Computed values

Q: What does DEVSIM, from AMSET on r2SCAN's bands give for SbSe₂ (C2/m) (carriers: holes, level: amset, length: 16, thickness: 5, oxide: 1, gates: 2, supply: 0.7, off: -8)?
A: The PMOS drive current is 2 μA/μm.